tantalum nitride Ta4N5 (space group I4/m, tetragonal), hydrogen hopping between interstitial positions, direction of lowest diffusivity, approximately isotropic, no quantum tunneling
functional: r2SCAN + harmonic transition-state theory
remark: not checked against measurements
log10 of the diffusion coefficient in m²/s at 100 °C: -32.4
log10 of the diffusion coefficient in m²/s at 400 °C: -20.5
log10 of the diffusion coefficient in m²/s at 800 °C: -15.0
activation energy for diffusion from the Arrhenius slope at 400 °C: 1.98 eV
log10 of the diffusion pre-exponential factor D0 (m²/s) at 400 °C: -5.7

nickel silicide NiSi (space group Pnma, orthorhombic), bromine hopping between interstitial positions, parallel to [010], the direction of highest diffusivity, at equilibrium Br replaces one Si and pushes it off its site
functional: RPBE + harmonic transition-state theory on rescaled r2SCAN geometries and vibrations
remark: not checked against measurements; the small cell strains the interstitial, raising its energy; the small cell strains the saddle, raising its energy; one saddle of the network is mostly a move of host atoms, with an assumed prefactor; most of the impurity would be trapped at vacancies, so a measured diffusivity would be lower; reaching this path from the most stable site may cost more
log10 of the diffusion coefficient in m²/s at 100 °C: -32.3
log10 of the diffusion coefficient in m²/s at 400 °C: -20.9
log10 of the diffusion coefficient in m²/s at 800 °C: -15.7
activation energy for diffusion from the Arrhenius slope at 400 °C: 1.87 eV
log10 of the diffusion pre-exponential factor D0 (m²/s) at 400 °C: -6.9

intermetallic PtAl2 (space group Fm-3m, cubic), phosphorus hopping between interstitial positions, in its equilibrium configuration P kicks out a host Pt atom and occupies its site
functional: r2SCAN+rVV10 + harmonic transition-state theory on rescaled r2SCAN geometries and vibrations
remark: not checked against measurements; the lowest interstitial has a host atom off its site, which may take a high barrier to reach; in the undisturbed crystal it would dissolve less, bind to vacancies much more strongly and perhaps move faster; reaching this path from the most stable site may cost more
log10 of the diffusion coefficient in m²/s at 100 °C: -37.9
log10 of the diffusion coefficient in m²/s at 400 °C: -23.9
log10 of the diffusion coefficient in m²/s at 800 °C: -17.4
activation energy for diffusion from the Arrhenius slope at 400 °C: 2.32 eV
log10 of the diffusion pre-exponential factor D0 (m²/s) at 400 °C: -6.5

zirconium boride ZrB2 (space group P6/mmm, hexagonal), fluorine hopping between interstitial positions, along [001], the slowest diffusion direction
functional: r2SCAN+rVV10 + harmonic transition-state theory on rescaled r2SCAN geometries and vibrations
remark: not checked against measurements; most of the impurity would be trapped at vacancies, so a measured diffusivity would be lower
log10 of the diffusion coefficient in m²/s at 100 °C: -26.6
log10 of the diffusion coefficient in m²/s at 400 °C: -17.1
log10 of the diffusion coefficient in m²/s at 800 °C: -12.8
activation energy for diffusion from the Arrhenius slope at 400 °C: 1.57 eV
log10 of the diffusion pre-exponential factor D0 (m²/s) at 400 °C: -5.3

additional O atom in a-W64B20N16, neglecting quantum-mechanical tunneling, mean for the set of cells
functional: r2SCAN + harmonic transition-state theory
remark: not checked against measurements; a most stable site has a host atom moved to another place, and a lower one may have been missed; an unconverged hop may be higher; for H in metallic glasses such barriers are mostly above the measured ones; a learned potential made the glass; may be off by several orders of magnitude
log₁₀ D (D in m²/s) at 25 °C: -46.0
log₁₀ D (D in m²/s) at 100 °C: -38.1
log₁₀ D (D in m²/s) at 400 °C: -24.1

tantalum carbide TaC (space group Fm-3m, cubic), argon hopping between interstitial positions, in its equilibrium configuration Ar kicks out a host C atom and occupies its site
functional: r2SCAN + harmonic transition-state theory
remark: not checked against measurements; the small cell strains the interstitial, raising its energy; the small cell strains the saddle, raising its energy; a lower path may have been missed; most of the impurity would be trapped at vacancies, so a measured diffusivity would be lower
log10 of the diffusion coefficient in m²/s at 100 °C: -55.3
log10 of the diffusion coefficient in m²/s at 400 °C: -34.1
log10 of the diffusion coefficient in m²/s at 800 °C: -24.3
activation energy for diffusion from the Arrhenius slope at 400 °C: 3.51 eV
log10 of the diffusion pre-exponential factor D0 (m²/s) at 400 °C: -7.8

Ti (space group P63/mmc), P migration by the interstitial mechanism, in the fastest direction, within the (001) plane
functional: RPBE + harmonic transition-state theory on rescaled r2SCAN geometries and vibrations
remark: not checked against measurements; most of the impurity would be trapped at vacancies, so a measured diffusivity would be lower; reaching this path from the most stable site may cost more
log10 of the diffusion coefficient in m²/s at 100 °C: -16.0
log10 of the diffusion coefficient in m²/s at 400 °C: -11.4
log10 of the diffusion coefficient in m²/s at 800 °C: -9.2
activation energy for diffusion from the Arrhenius slope at 400 °C: 0.77 eV
log10 of the diffusion pre-exponential factor D0 (m²/s) at 400 °C: -5.6

vanadium silicide VSi2 (space group P6_222, hexagonal), sulfur hopping between interstitial positions, S displacing Si from its site, fastest direction lying in the (001) plane
functional: r2SCAN+rVV10 + harmonic transition-state theory on rescaled r2SCAN geometries and vibrations
remark: not checked against measurements; an unconverged hop may be higher; most of the impurity would be trapped at vacancies, so a measured diffusivity would be lower; reaching this path from the most stable site may cost more
log10 of the diffusion coefficient in m²/s at 100 °C: -15.5
log10 of the diffusion coefficient in m²/s at 400 °C: -11.6
log10 of the diffusion coefficient in m²/s at 800 °C: -9.8
activation energy for diffusion from the Arrhenius slope at 400 °C: 0.65 eV
log10 of the diffusion pre-exponential factor D0 (m²/s) at 400 °C: -6.7

additional F atom in a-Ti42C17N41, neglecting quantum-mechanical tunneling, mean for the set of cells
functional: RPBE + harmonic transition-state theory on rescaled r2SCAN geometries and vibrations
remark: not checked against measurements; a site's energy may be too low, if the glass itself settled; a cell of the glass isn't fully settled; the settled glass's own saddles weren't calculated, which makes the barrier unsure; a most stable site has a host atom moved to another place, and a lower one may have been missed; the glass itself settled at a site, which makes this unsure; for H in metallic glasses such barriers are mostly above the measured ones; a learned potential made the glass; may be off by several orders of magnitude
log₁₀ D (D in m²/s) at 25 °C: -48.7
log₁₀ D (D in m²/s) at 100 °C: -40.3
log₁₀ D (D in m²/s) at 400 °C: -25.4

Al (space group Fm-3m, cubic), bromine hopping between interstitial positions
functional: RPBE + harmonic transition-state theory on rescaled r2SCAN geometries and vibrations
remark: not checked against measurements; the small cell strains the interstitial, raising its energy; the small cell strains the saddle, raising its energy; the barrier differs much at the rougher settings that chose the path; most of the impurity would be trapped at vacancies, so a measured diffusivity would be lower
log10 of the diffusion coefficient in m²/s at 100 °C: -10.2
log10 of the diffusion coefficient in m²/s at 400 °C: -8.4
log10 of the diffusion coefficient in m²/s at 800 °C: -7.6
activation energy for diffusion from the Arrhenius slope at 400 °C: 0.29 eV
log10 of the diffusion pre-exponential factor D0 (m²/s) at 400 °C: -6.2

tantalum silicide TaSi2 (space group P6_222, hexagonal), boron hopping between interstitial positions, along [001], the slowest diffusion direction
functional: r2SCAN + harmonic transition-state theory
remark: not checked against measurements; most of the impurity would be trapped at vacancies, so a measured diffusivity would be lower
log10 of the diffusion coefficient in m²/s at 100 °C: -35.4
log10 of the diffusion coefficient in m²/s at 400 °C: -22.2
log10 of the diffusion coefficient in m²/s at 800 °C: -16.1
activation energy for diffusion from the Arrhenius slope at 400 °C: 2.18 eV
log10 of the diffusion pre-exponential factor D0 (m²/s) at 400 °C: -5.8

HfN (space group Fm-3m), P migration by the interstitial mechanism, at rest P takes a site of N and pushes that atom out
functional: RPBE + harmonic transition-state theory on rescaled r2SCAN geometries and vibrations
remark: not checked against measurements; the small cell strains the interstitial, raising its energy; the small cell strains the saddle, raising its energy; most of the impurity would be trapped at vacancies, so a measured diffusivity would be lower
log10 of the diffusion coefficient in m²/s at 100 °C: -45.4
log10 of the diffusion coefficient in m²/s at 400 °C: -28.0
log10 of the diffusion coefficient in m²/s at 800 °C: -20.0
activation energy for diffusion from the Arrhenius slope at 400 °C: 2.89 eV
log10 of the diffusion pre-exponential factor D0 (m²/s) at 400 °C: -6.4